Calculated properties

crystal	system	functional	remark	log10 of the equilibrium constant at 25 °C
uptake of one C2H5NO2 molecule by [Zr(OH)4(H2O)2](aq) to produce [Zr(C2H4NO2)(OH)3(H2O)](aq) with loss of 2 H2O	ligand, in any protonation state: glycinate	PBE0-D3(BJ)/SMD//B3LYP-D4 with no outer waters	not checked against measurements, and ωB97M-V/SMD's mean absolute error on binding constants is 8.1 log units	7.3